Computed values

Within PET-OMat-S (machine-learned potential), a neutral Au monovacancy in SrAuSi in P63/mmc (relative to the pure elements, supercell of 24 atoms) is found to have a formation energy of 2.16 eV.
Within SevenNet-0 (machine-learned potential), a neutral O monovacancy (site 4 of 4) in SnGe3O8 in P2/m (relative to the pure elements, supercell of 48 atoms) is found to have a formation energy of 4.22 eV.
Within HSE06, a neutral Yb vacancy (14-fold site) in Yb5Cu2Cd in I4/mcm (32-atom cell, from the pure elements) (remark: doubtful: it includes the strain energy of another functional's geometry) is found to have a formation energy of 0.65 eV.
A neutral Rh antisite on the Nb site in NbRhNi4 in F-43m (relative to the pure elements, supercell of 24 atoms) was studied in SevenNet-l3i5 (machine-learned potential), where its formation energy equals 1.78 eV.
A neutral Zn antisite on the S site in Zn4SSe2Te in I-4 (relative to the pure elements, supercell of 32 atoms) was studied in PET-OMat-S+D3(BJ) (machine-learned potential), where its formation energy equals 4.38 eV.
Within PBEsol, a neutral vanadium antisite on the W site (14-fold site) in V4W5 in I4/mmm (W-rich environment, 27 atoms per supercell) is found to have a formation energy of 0.37 eV.
A neutral Au antisite on the Sc site (next to 6 Au, 2 Pt and 6 Sc) in Sc4PtAu3 in Pmmm (relative to the pure elements, supercell of 32 atoms) was studied in PET-OMat-S (machine-learned potential), where its formation energy equals 0.05 eV.
A neutral Rh monovacancy in CaMg2Rh in Pnma (relative to the pure elements, supercell of 32 atoms) was studied in r²SCAN, where its formation energy equals 1.72 eV.
Within r2SCAN+rVV10, a neutral Zn monovacancy in Sc3ZnO in Pm-3m (relative to the pure elements, supercell of 40 atoms) is found to have a formation energy of 4.20 eV.
A neutral Zn monovacancy (4-fold site) in Zr2Zn3 in P4/mbm (Zr-rich environment, 30 atoms per supercell) was studied in PBEsol, where its formation energy equals 1.93 eV.
A neutral Zn vacancy in Mg7Zn in P3m1 (72-atom cell, Mg-rich) was studied in PBEsol, where its formation energy equals 0.84 eV.
A neutral Rh monovacancy (site 2 of 3) in Ca2Rh4InSb3 in P-4m2 (relative to the pure elements, supercell of 30 atoms) was studied in r²SCAN, where its formation energy equals 1.13 eV.